BrH3O (R3m) by DD-r2SCANH with spin-orbit coupling => excess of the least direct gap over the band gap by DD-r2SCANH 0.00 eV
Bi2GeMgO6 (R3) by DD-r2SCANH with spin-orbit coupling => excess of the least direct gap over the band gap by DD-r2SCANH 0.12 eV